First-principles data

We ran r2SCAN on Si_Hf-V_Hf pair in tetragonal dihafnium silicide [I4/mcm] (remark: not checked against measurements) and found that its Eb for Hf vacancy and Si on Hf's site (positive = bound) is 0.79 eV.

When Al_Rh-V_Rh pair in cubic rhodium aluminide [Pm3̄m] is calculated with r2SCAN (remark: not checked against measurements), the Eb for Rh vacancy and Al on Rh's site (positive = bound) is 0.17 eV.

When V_Hf-V_Al divacancy in orthorhombic HfAl [Cmcm] is calculated with PBEsol (remark: not checked against measurements), the Eb for Al vacancy and Hf vacancy (positive = bound) is 0.58 eV.

When a missing Al atom (VAl) in cubic OsAl [Pm3̄m] is calculated with PBEsol (remark: not checked against measurements; its lowest form is Os vacancy plus Os on Al's site), the Eb for Os vacancy and Os on Al's site (positive = bound) is 0.46 eV.

We ran PBEsol on Hf_Si-V_Si pair in orthorhombic hafnium disilicide [Cmcm] (remark: not checked against measurements) and found that its Eb for Si vacancy and Hf on Si's site (positive = bound) is 0.28 eV.

We ran r2SCAN+rVV10 on W on Se's site beside a vacancy of Se in the same plane in free-standing monolayer 2H-WSe2 (remark: not checked against measurements) and found that its Eb for neutral defects (positive = bound) is 0.94 eV.

We ran r2SCAN+rVV10 on In on Sn's site beside a vacancy of S in free-standing monolayer 1T-SnS2 (remark: not checked against measurements) and found that its Eb for neutral defects (positive = bound) is 1.49 eV.

We ran r2SCAN on Os on Si's site paired with one Si vacancy in OsSi [Pm-3m] (remark: not checked against measurements; uses lower magnetic states in which it wasn't relaxed) and found that its Eb for Si vacancy and Os on Si's site (positive = bound) is 0.42 eV.

When V_Ca-V_Si divacancy in orthorhombic calcium monosilicide [Cmcm] is calculated with RPBE (remark: not checked against measurements; uses lower magnetic states in which it wasn't relaxed), the Eb for Si vacancy and Ca vacancy (positive = bound) is 0.58 eV.

When V_Pt-V_Al divacancy in trigonal Pt₂Al₃ [P3̄m1] is calculated with RPBE (remark: not checked against measurements), the Eb for Al vacancy and Pt vacancy (positive = bound) is 0.40 eV.

When V_Al-V_Zr divacancy in cubic zirconium trialuminide [Pm3̄m] is calculated with RPBE (remark: not checked against measurements), the Eb for Al vacancy and Zr vacancy (positive = bound) is -0.03 eV.

We ran rev-vdW-DF2 on Cr_W with adjacent adsorbed H in monolayer 2H-WS₂ without substrate (remark: not checked against measurements) and found that its Eb for neutral defects (positive = bound) is 0.72 eV.

When V_Al-V_Re divacancy in orthorhombic Al₆Re [Cmcm] is calculated with PBEsol (remark: not checked against measurements; may depend on the cell's size), the Eb for Al vacancy and Re vacancy (positive = bound) is 0.50 eV.

When 2V_Se (adjacent, on opposite sides of the layer) in free-standing monolayer 1T-HfSe₂ is calculated with HSE06 (remark: depends on the cell's size; not checked against measurements), the Eb for neutral defects (positive = bound) is -0.46 eV.

When Zr_Al-V_Al pair in hexagonal Zr₄Al₃ [P6/mmm] is calculated with r2SCAN (remark: not checked against measurements; uses lower magnetic states in which it wasn't relaxed), the Eb for Al vacancy and Zr on Al's site (positive = bound) is 0.93 eV.

When an in-plane Te divacancy in free-standing monolayer 2H-WTe₂ is calculated with r2SCAN+rVV10 (remark: not checked against measurements), the Eb for neutral defects (positive = bound) is 0.16 eV.

We ran PBEsol on Mo_Si-V_Si pair in tetragonal pentamolybdenum trisilicide [I4/mcm] (remark: not checked against measurements) and found that its Eb for Si vacancy and Mo on Si's site (positive = bound) is 0.06 eV.

We ran rev-vdW-DF2 on Ge on In's site beside a vacancy of Se in free-standing monolayer InSe (remark: not checked against measurements) and found that its Eb for neutral defects (positive = bound) is 0.45 eV.

We ran HSE06 on N_Te adjacent to V_Te in the same Te plane, free-standing 2H-MoTe₂ single layer (remark: not checked against measurements) and found that its Eb for neutral defects (positive = bound) is 0.15 eV.

When V_Pt-V_Al divacancy in cubic platinum dialuminide [Fm3̄m] is calculated with PBEsol (remark: not checked against measurements), the Eb for Al vacancy and Pt vacancy (positive = bound) is 0.35 eV.

We ran rev-vdW-DF2 on a divacancy on the selenium sublattice within a single atomic plane of free-standing puckered GeSe (monolayer) (remark: the same atoms are lower as another defect; not checked against measurements) and found that its Eb for neutral defects (positive = bound) is 0.62 eV.

When a missing Al atom (VAl) in cubic ruthenium aluminide [Pm3̄m] is calculated with PBEsol (remark: not checked against measurements; its lowest form is Ru vacancy plus Ru on Al's site; uses lower magnetic states in which it wasn't relaxed), the Eb for Ru vacancy and Ru on Al's site (positive = bound) is 0.18 eV.

When a vacancy of S beside a vacancy of S in the same plane in free-standing monolayer MoSSe (Janus 2H) is calculated with r2SCAN+rVV10 (remark: the same atoms are lower as another defect; not checked against measurements), the Eb for neutral defects (positive = bound) is 0.05 eV.

We ran rev-vdW-DF2 on a vacancy of O beside a vacancy of O in the same plane in free-standing monolayer SnO (remark: not checked against measurements) and found that its Eb for neutral defects (positive = bound) is 0.44 eV.

We ran rev-vdW-DF2 on substitutional O at the B site with an adjacent H adatom in a freestanding h-BN monolayer (remark: the same atoms are lower as another defect; depends on the cell's size; not checked against measurements) and found that its Eb for neutral defects (positive = bound) is 4.77 eV.

We ran RPBE on Ni_Al-V_Al pair in cubic nickel monoaluminide [Pm3̄m] (remark: not checked against measurements; its lowest form is Ni vacancy plus 2 × Ni on Al's site) and found that its Eb for Ni vacancy and 2 × Ni on Al's site (positive = bound) is 0.23 eV.

We ran RPBE on Al_Y-V_Y pair in cubic Al₂Y [Fd3̄m] (remark: not checked against measurements) and found that its Eb for Y vacancy and Al on Y's site (positive = bound) is -0.09 eV.

When free-standing 2H-MoSe₂ monolayer containing Nb_Mo beside V_Se is calculated with r2SCAN+rVV10 (remark: not checked against measurements), the Eb for neutral defects (positive = bound) is 0.14 eV.

When a vacancy of S beside a vacancy of S across the layer in free-standing monolayer SnS (puckered) is calculated with HSE06 (remark: not checked against measurements), the Eb for neutral defects (positive = bound) is 0.47 eV.

We ran PBEsol on Si_Ni-V_Ni pair in orthorhombic dinickel silicide [Pnma] (remark: not checked against measurements) and found that its Eb for Ni vacancy and Si on Ni's site (positive = bound) is 0.28 eV.

We ran HSE06 on a vacancy of Se beside a vacancy of Se across the layer in free-standing monolayer SnSe (puckered) (remark: depends on the cell's size; not checked against measurements) and found that its Eb for neutral defects (positive = bound) is 0.53 eV.

We ran RPBE on Al_Zr-V_Zr pair in cubic Zr₃Al [Pm3̄m] (remark: not checked against measurements) and found that its Eb for Zr vacancy and Al on Zr's site (positive = bound) is 0.12 eV.